According to r²SCAN, a Ga atom (bonded to 5 O; 3.98 Å from the defect) at an O vacancy holding two H (charge +2; as one H on metal and a hydroxyl; the missing O was bonded to 3 Zn; nearest metals Zn at 1.8 Å, Zn at 2.2 Å, Zn at 2.5 Å, Zn at 3.2 Å and In at 3.7 Å) in amorphous InGaZnO4 (cooled at 270 K/ps) (remark: such values missed their lab check; a learned potential made the glass) has a C_Q(⁷¹Ga) of 13.8 MHz and an asymmetry η_Q of the quadrupole coupling tensor of 0.11.